Computed values

Calculations on Al replacing Si at a (111) twin boundary in NiSi (MnP-type) (0.88 solute atoms per nm²) with RPBE (remark: not checked against measurements; the solute's site lies off the boundary plane) yield a segregation energy from the same sort of site in bulk NiSi (negative if bound) (most stable site) of 0.07 eV.